DFT results

the first transition state in the aqueous cleavage of the Si-O bond of Si(OH)3-OSi(OSiH3)3 (a cluster model of SiO2) by HF2⁻, 3 further explicit waters, etchant at 1 mol/L, associative path; at this point: Si-F forms and H transfer / ωB97M-V/SMD//B3LYP-D4 / Wiberg index of the scissile Si–O bond to the leaving group: 0.67 / intrinsic atomic orbital partial charge on the central silicon atom: 1.92 e / intrinsic atomic orbital (IAO) charge of the departing oxygen: -1.01 e / Wiberg bond index of the forming Si–F bond: 0.18
first intermediate in the aqueous cleavage of the Si-O bond of Si(CF3)(OH)2-OSiH3 (a cluster model of a low-k film or a silane's monolayer) by HF with H3O⁺, 3 further explicit waters, etchant at 1 mol/L, its parts already together, associative path; at this point: adduct / ωB97M-V/SMD//B3LYP-D4 / Wiberg index of the scissile Si–O bond to the leaving group: 0.69 / intrinsic atomic orbital partial charge on the central silicon atom: 1.79 e / intrinsic atomic orbital (IAO) charge of the departing oxygen: -1.02 e / WBI of the newly formed Si–F bond: 0.47
fifth transition state in the aqueous cleavage of the Si-O bond of SiF3-OSiH3 (a cluster model of SiO2) by OH⁻, 4 further explicit waters, etchant at 1 mol/L, associative path; at this point: Si-O breaks / ωB97M-V/SMD//B3LYP-D4 / Wiberg index of the scissile Si–O bond to the leaving group: 0.18 / intrinsic atomic orbital partial charge on the central silicon atom: 1.96 e / intrinsic atomic orbital (IAO) charge of the departing oxygen: -0.87 e
third intermediate in the aqueous cleavage of the Si-O bond of SiF3-OSn(OH)3 (a cluster model of a silicate of Sn) by F⁻, 3 further explicit waters, etchant at 1 mol/L, associative path; at this point: adduct / ωB97M-V/SMD//B3LYP-D4 / Wiberg index of the scissile Si–O bond to the leaving group: 0.48 / intrinsic atomic orbital partial charge on the central silicon atom: 1.99 e / intrinsic atomic orbital (IAO) charge of the departing oxygen: -0.85 e
the fourth transition state in the aqueous cleavage of the Si-O bond of Si(NH2)3-OSiH3 (a cluster model of silicon oxynitride) by HF with HCl, 3 further explicit waters, etchant at 1 mol/L, its parts already together, associative path; at this point: H transfer / ωB97M-V/SMD//B3LYP-D4 / Wiberg index of the scissile Si–O bond to the leaving group: 0.44 / intrinsic atomic orbital partial charge on the central silicon atom: 1.79 e / intrinsic atomic orbital (IAO) charge of the departing oxygen: -0.90 e
the intermediate in the aqueous cleavage of the Si-O bond of Si(CH3)(OH)2-OSiH3 (a cluster model of a low-k organosilicate) by F⁻, 1 further explicit water, etchant at 1 mol/L, associative path; at this point: adduct / ωB97M-V/SMD//B3LYP-D4 / Wiberg index of the scissile Si–O bond to the leaving group: 0.50 / intrinsic atomic orbital partial charge on the central silicon atom: 1.81 e / intrinsic atomic orbital (IAO) charge of the departing oxygen: -1.02 e / WBI of the newly formed Si–F bond: 0.43
second intermediate in the aqueous cleavage of the Si-O bond of Si(OSiH3)2(O⁻)-OSiH3 (a cluster model of SiO2 in an alkali) by water (helped by H3PO4), 3 further explicit waters, etchant at 1 mol/L, associative path; at this point: adduct / ωB97M-V/SMD//B3LYP-D4 / Wiberg index of the scissile Si–O bond to the leaving group: 0.49 / intrinsic atomic orbital partial charge on the central silicon atom: 1.85 e / intrinsic atomic orbital (IAO) charge of the departing oxygen: -0.98 e
second transition state for Si–O bond cleavage in Si(OH)$_{2}$F-OSi(OH)$_{3}$ (SiO$_{2}$ cluster model) by H$_{3}$PO$_{4}$ in aqueous solution, 1 further explicit water, etchant at 1 mol/L, associative path; at this point: H transfer / ωB97M-V/SMD//B3LYP-D4 / Wiberg index of the scissile Si–O bond to the leaving group: 0.40 / intrinsic atomic orbital partial charge on the central silicon atom: 1.94 e / intrinsic atomic orbital (IAO) charge of the departing oxygen: -0.92 e
the third transition state in the aqueous cleavage of the Si-O bond of Si(OH)3-OGe(OH)3 (a cluster model of SiGe's oxide) by HF with HCl, 3 further explicit waters, etchant at 1 mol/L, its parts already together, associative path; at this point: Si-O breaks / ωB97M-V/SMD//B3LYP-D4 / Wiberg index of the scissile Si–O bond to the leaving group: 0.20 / intrinsic atomic orbital partial charge on the central silicon atom: 1.98 e / intrinsic atomic orbital (IAO) charge of the departing oxygen: -0.82 e
second intermediate in the aqueous cleavage of the Si-O bond of Si(OH)3-OB(OH)3⁻ (a cluster model of borosilicate glass) by F⁻ with NH4⁺, 3 further explicit waters, etchant at 1 mol/L, its parts already together, associative path; at this point: adduct / ωB97M-V/SMD//B3LYP-D4 / Wiberg index of the scissile Si–O bond to the leaving group: 0.42 / intrinsic atomic orbital partial charge on the central silicon atom: 1.90 e / intrinsic atomic orbital (IAO) charge of the departing oxygen: -0.74 e / WBI of the newly formed Si–F bond: 0.50
first transition state in the aqueous cleavage of the Si-O bond of Si(OH)3-OB(OH)2 (a cluster model of borosilicate glass) by OH⁻ with N(CH3)4⁺, 3 further explicit waters, etchant at 1 mol/L, its parts already together, associative path; at this point: Si-O forms and 2 H transfers / ωB97M-V/SMD//B3LYP-D4 / Wiberg index of the scissile Si–O bond to the leaving group: 0.57 / intrinsic atomic orbital partial charge on the central silicon atom: 1.88 e / intrinsic atomic orbital (IAO) charge of the departing oxygen: -0.88 e / Wiberg bond index of the forming Si–O bond: 0.30
the fourth transition state in the aqueous cleavage of the Si-O bond of Si(OSi(OH)3)F2-OSi(OH)3 (a cluster model of SiO2) by HF2⁻, 3 further explicit waters, etchant at 1 mol/L, associative path; at this point: Si-O breaks / ωB97M-V/SMD//B3LYP-D4 / Wiberg index of the scissile Si–O bond to the leaving group: 0.05 / intrinsic atomic orbital partial charge on the central silicon atom: 2.04 e / intrinsic atomic orbital (IAO) charge of the departing oxygen: -0.92 e
TS2 for H$_{2}$F$_{3}$⁻-mediated Si–O bond cleavage of Si(CH$_{3}$)$_{2}$(OH)–OSiH$_{3}$ in water, a cluster model of a low-k organosilicate, 3 further explicit waters, etchant at 1 mol/L, associative path; at this point: Si-O breaks and H transfer / ωB97M-V/SMD//B3LYP-D4 / Wiberg index of the scissile Si–O bond to the leaving group: 0.38 / intrinsic atomic orbital partial charge on the central silicon atom: 1.71 e / intrinsic atomic orbital (IAO) charge of the departing oxygen: -0.93 e
intermediate in the aqueous cleavage of the Si-O bond of Si(OSiH3)3-OH (a cluster model of SiO2) by F⁻ with NH4⁺, 3 further explicit waters, etchant at 1 mol/L, its parts already together, associative path; at this point: adduct / ωB97M-V/SMD//B3LYP-D4 / Wiberg index of the scissile Si–O bond to the leaving group: 0.69 / intrinsic atomic orbital partial charge on the central silicon atom: 1.89 e / intrinsic atomic orbital (IAO) charge of the departing oxygen: -0.87 e / WBI of the newly formed Si–F bond: 0.48
third TS of the aqueous SiF$_{3}$-OSiH$_{3}$ + HF reaction (Si-O bond-breaking pathway, cluster model of SiO$_{2}$), 2 further explicit waters, etchant at 1 mol/L, associative path; at this point: Si-O breaks / ωB97M-V/SMD//B3LYP-D4 / Wiberg index of the scissile Si–O bond to the leaving group: 0.05 / intrinsic atomic orbital partial charge on the central silicon atom: 2.08 e / intrinsic atomic orbital (IAO) charge of the departing oxygen: -0.87 e
first transition state in the aqueous cleavage of the Si-O bond of Si(CH3)(OH)2-OSiH3 (a cluster model of a low-k organosilicate) by water (helped by acetic acid), 3 further explicit waters, etchant at 1 mol/L, associative path; at this point: Si-O forms / ωB97M-V/SMD//B3LYP-D4 / Wiberg index of the scissile Si–O bond to the leaving group: 0.59 / intrinsic atomic orbital partial charge on the central silicon atom: 1.79 e / intrinsic atomic orbital (IAO) charge of the departing oxygen: -1.00 e / Wiberg bond index of the forming Si–O bond: 0.20